Computed values

fergusonite LuNbO4, (010) face, 5.4 Å film
functional: rev-vdW-DF2
conduction band minimum below the vacuum level: 3.45 eV

Ba2HfO4 [I4/mmm], (001) surface, 20.0 Å film
functional: r2SCAN+D3(BJ)
remark: doubtful: the cell, or its vacuum, may be too small for this result
conduction band minimum below the vacuum level: 0.57 eV

CaSnO3 [Cmcm], (110) face, 12.0 Å film
functional: optB86b-vdW
conduction band minimum below the vacuum level: 4.04 eV

Ba2Se3 [P-1], (001) face, 19.5 Å film
functional: GGA-PBEsol
conduction band minimum below the vacuum level: 2.53 eV

PbCdSnTe3 [Imm2], (010) face, 12.6 Å film
functional: BEEF-vdW
conduction band minimum below the vacuum level: 4.37 eV

PbSbO2I [Cmcm], (100) face, 11.5 Å film
functional: BEEF-vdW
conduction band minimum below the vacuum level: 4.72 eV

SbAlTe3 [P-1], (100) face, 8.1 Å film
functional: SCAN+rVV10
conduction band minimum below the vacuum level: 4.16 eV

CoPTe [Pca21], (010) face, 11.6 Å film
functional: r2SCAN meta-GGA
conduction band minimum below the vacuum level: 4.56 eV

LiSrBi [P4/nmm], (100) face, 4.8 Å film
functional: r2SCAN meta-GGA
conduction band minimum below the vacuum level: 2.33 eV

BiAlO3 [Pcca], (001) face, 9.8 Å film
functional: HISS+SOC
conduction band minimum below the vacuum level: 3.43 eV

Bi3InSb2Te9, free-standing 2D crystal
functional: HSE06 hybrid DFT
remark: doubtful
conduction band minimum below the vacuum level: 4.40 eV

Fr2KAlCl6 [Fm-3m], (110) surface, 7.5 Å film
functional: N12-SX
conduction band minimum below the vacuum level: 1.80 eV

NaCrSe2 [R3m], (11-20) surface, 9.3 Å film
functional: HSE03
conduction band minimum below the vacuum level: 4.20 eV

Fr4HfTe4 [I-42m], (110) face, 16.4 Å film
functional: MS0
conduction band minimum below the vacuum level: 1.55 eV

SrGeF6 [R-3m], (11-20) surface, 3.6 Å film
functional: GGA-PBEsol
conduction band minimum below the vacuum level: 3.09 eV

ScTl5S4 [C2/m], sheet, 2 layers
functional: r2SCAN+rVV10
conduction band minimum below the vacuum level: 3.79 eV

LuYO4 [Cm], (010) face, 3.6 Å film
functional: r2SCAN meta-GGA
conduction band minimum below the vacuum level: 1.68 eV

PtTeCl2, neutral missing Te atom (V(Te)) in a sheet, 32-atom cell
functional: HISS
remark: doubtful
conduction band minimum below the vacuum level: 5.05 eV

FeBi2F8 [C2/m], (001) face, 8.8 Å film
functional: HISS
conduction band minimum below the vacuum level: 1.50 eV

CdHg2S3 [I-4m2], (100) face, 4.1 Å film
functional: HSE06 hybrid DFT
conduction band minimum below the vacuum level: 3.91 eV

Tl2ZrF6 [P-3m1], (10-10) face, 10.5 Å film
functional: HSE06 hybrid DFT
conduction band minimum below the vacuum level: 1.71 eV

SrPdTe [P-6m2], (11-20) face, 9.2 Å film
functional: sX-LDA
remark: doubtful: this k-mesh is coarse for a metal
conduction band minimum below the vacuum level: 3.26 eV

GaSBr [Pmn21], free-standing 2D crystal, 2 layers
functional: HSE06+D3
conduction band minimum below the vacuum level: 3.97 eV

CdHgZnTe3 [P3m1], (11-20) face, 9.0 Å film
functional: r2SCAN+D3(BJ)
conduction band minimum below the vacuum level: 3.87 eV

FrTl2Cl3 [I4/mmm], (100) face, 7.0 Å film
functional: HSE06 hybrid DFT
conduction band minimum below the vacuum level: 2.27 eV

SnPtS2Te2 [Imm2], (110) face, 10.8 Å film
functional: r2SCAN meta-GGA
conduction band minimum below the vacuum level: 4.95 eV

Ca2AlGeAs [P21/m], (010) face, 12.7 Å film
functional: r2SCAN meta-GGA
conduction band minimum below the vacuum level: 3.13 eV

KCNSe [P21/c], (010) face, 7.5 Å film
functional: HSE12
conduction band minimum below the vacuum level: 1.36 eV

HgBr2 [P-3m1], free-standing 2D crystal, 1 layer
functional: r2SCAN+rVV10
conduction band minimum below the vacuum level: 4.77 eV

CoSI [C2/m], free-standing 2D crystal, 1 layer
functional: rev-vdW-DF2
conduction band minimum below the vacuum level: 4.70 eV

CaMgP2Se6 [R3], sheet, 1 layer
functional: MGGAC
conduction band minimum below the vacuum level: 3.87 eV

GaTe [R-3m], free-standing 2D crystal, 3 layers
functional: HISS
remark: doubtful: this k-mesh is coarse for a metal
conduction band minimum below the vacuum level: 3.86 eV